Cd$_{2}$Sn$_{3}$O$_{8}$ (C2/m, #12) by r2SCAN-L => heat of formation -1.63 eV/atom
Sc$_{2}$RhCu (Fm$\bar{3}$m, #225) by HSE => heat of formation -0.75 eV/atom
CaMg5AlGa (C2/c) by optB86b-vdW (remark: doubtful: it includes the strain energy of another functional's geometry) => heat of formation -0.13 eV/atom
Fe3Ir2Pt4Ni3 (P2/m) by r²SCAN (remark: doubtful: it includes the strain energy of another functional's geometry) => heat of formation -0.22 eV/atom